Computed values

At the r2SCAN meta-GGA level, KLaTe4 in P4/nbm shows a magnetic moment of 0.0 μB per atom. According to r2SCAN meta-GGA, Co7Mn in P-6m2, hexagonal has a magnetic moment of 2.0 μB per atom.